Computed values

| Crystal | Space group | Method | Remark | top zone-centre optical mode [cm-1] |
|---|---|---|---|---|
| Ag2CuAsS4 | I-4 | DFT-r2SCAN | without LO-TO splitting | 350 |